Computed values

According to LC-ωPBE-D3(BJ)/SMD//B3LYP-D4, the aqueous oxidation of the Zn-S bond of Zn(OH)(H2O)2-SH (a cluster model of ZnS) by Br2 (3 further explicit waters, etchant at 1 mol/L, multistep oxidation) (remark: this method missed its lab check; includes the metal's uptake of water; the metal may hold too few waters) has a product-complex free energy at 25 °C, referenced to the free reactants of -120.7 kJ/mol.